1. Cd$_2$SSe(1 1 0) slab (space group I$\bar{4}$2d, tetragonal), 8.4 Å thick: MS-B86bl CBM depth below vacuum 3.95 eV
2. RhTeBr (space group P2$_1$/m, monoclinic), 2D sheet, 1-layer: r²SCAN+rVV10 CBM depth below vacuum 5.39 eV
3. Fe$_2$P$_2$O$_7$ (iron(II) pyrophosphate) (space group C2/m, monoclinic), (0 1 0) surface, 4.0 Å thick: PBEsol+SOC CBM depth below vacuum 4.35 eV
4. Ba2Ag2CoO2Se2 (space group I4/mmm), (100) surface, 8.1 Å film: HSE06 (remark: doubtful: the cells may be in different spin or electronic states, so their differences needn't come from the stated change) CBM depth below vacuum 2.82 eV
5. HgCd$_4$S$_4$Te(0 1 0) slab (space group Imm2, orthorhombic), 8.5 Å thick: LDA CBM depth below vacuum 4.54 eV
6. Ca$_4$GeS$_5$(1 0 0) slab (space group I4, tetragonal), 13.3 Å thick: r2SCAN CBM depth below vacuum 1.98 eV
7. BiGaTeO6 (space group P312), (11-20) surface, 10.4 Å film: LDA CBM depth below vacuum 5.14 eV
8. Cd$_5$S$_3$Te$_2$(11$\bar{2}$0) slab (space group R3m, rhombohedral), 6.4 Å thick: r2SCAN CBM depth below vacuum 3.85 eV
9. In4AlP5 (space group I-4m2), (100) surface, 8.2 Å film: HSE06 CBM depth below vacuum 3.74 eV
10. GaInTe$_3$(1 0 0) slab (space group C2, monoclinic), 19.1 Å thick: r2SCAN (remark: doubtful: the cell's symmetry or starting geometry may have kept it from a lower structure) CBM depth below vacuum 4.61 eV
11. ZnGaNO (space group Pmc21), (010) surface, 16.7 Å film: PBEsol CBM depth below vacuum 4.81 eV
12. Pb$_2$GaLiO$_6$(10$\bar{1}$0) slab (space group P$\bar{3}$1m, trigonal), 14.0 Å thick: PBEsol CBM depth below vacuum 6.15 eV
13. MgB$_2$S$_4$(1 0 1) slab (space group I4/m, tetragonal), 12.3 Å thick: HSE06 CBM depth below vacuum 3.39 eV
14. ZrHf$_4$S$_5$Se$_5$ (space group Cm, monoclinic), 2D sheet, 2L: rVV10 CBM depth below vacuum 5.17 eV
15. K$_2$CsAt$_3$(10$\bar{1}$0) slab (space group P$\bar{3}$m1, trigonal), 13.5 Å thick: r²SCAN+rVV10 CBM depth below vacuum 1.94 eV
16. ZnHg$_3$S$_4$, (010) surface slab, ca. 8 Å thick, in the ordered crystal's own setting, outermost S sites occupied by Se: HSE06 CBM depth below vacuum 4.19 eV
17. scheelite-type neodymium(III) arsenate(0 0 1) slab, 5.7 Å thick: N12-SX CBM depth below vacuum 2.48 eV
18. Ge$_2$PtS$_2$Te$_2$, Ge$_{\mathrm{Pt}}^{×}$ in a sheet, supercell of 35 atoms: SG4 CBM depth below vacuum 4.99 eV
19. CdAg$_2$SiS$_3$Te(0 1 0) slab (space group Cm, monoclinic), 7.9 Å thick: r2SCAN CBM depth below vacuum 4.05 eV
20. SrPo (strontium polonide) (space group Fm$\bar{3}$m, cubic), (0 0 1) surface, 6.8 Å thick: PBEsol+SOC CBM depth below vacuum 2.73 eV
21. Ga$_2$InBAs$_4$(11$\bar{2}$0) slab (space group R3m, rhombohedral), 5.9 Å thick: HSE03 CBM depth below vacuum 4.33 eV
22. Hg$_2$SiS$_4$(1 0 0) slab (space group I$\bar{4}$2m, tetragonal), 8.7 Å thick: HSE06 CBM depth below vacuum 4.05 eV
23. Ga2TeS, sheet: LDA CBM depth below vacuum 4.55 eV
24. Ge$_2$STe(1 0 0) slab (space group P2$_1$/m, monoclinic), 17.3 Å thick: PBEsol CBM depth below vacuum 3.83 eV